Calculated properties

[DFT-HSE06] HgS (space group Pnma): computed band gap = 2.51 eV; vs experiment: HgS (trigonal): band gap = 2.0 eV (approximate value)
[DFT-r2SCAN] Zn6TlRb3O8 (space group P21): formation energy = -1.46 eV/atom
[DFT-r2SCAN] AlAu2Sr (space group Pnma): net magnetic moment = 0.00 μB/atom
[r2SCAN+rVV10] K2CuZnSb2 (space group P-6m2): net magnetic moment = 0.00 μB/atom
[Meep, on r2SCAN] LaSiO (space group R-3m), gap: own: mask's difference in best focus between two pitches = 5.7 nm, contrast of the mask's dense lines = 97.0 %
[strained cells' levels (r2SCAN, without spin-orbit coupling)] CuAuGa2Te4 (space group Pc), temperature: 900, bands: hse06, carriers: holes, doping: 19: holes' deformation potential = 2.5 eV
[r2SCAN, for the best-conducting or the mean polarisation] Ag3Rb11O5 (space group R3m), wavelength: 633, thickness: 10: energy of the lowest plasmon for the best-conducting or the mean polarisation = 1.83 eV
[r2SCAN, harmonic] Al3Pt7O6 (space group P-3m1): lowest optical phonon at Γ (negative if imaginary) by r2SCAN = 20 cm⁻¹, highest phonon at Γ without the LO shift by r2SCAN = 808 cm⁻¹, lowest phonon among the waves that double the cell (negative if imaginary) by r2SCAN = 11 cm⁻¹, most imaginary phonon (negative, or 0 if there is none) by r2SCAN = 0 cm⁻¹, top of the phonon spectrum by r2SCAN = 808 cm⁻¹, mean phonon frequency by r2SCAN = 355 cm⁻¹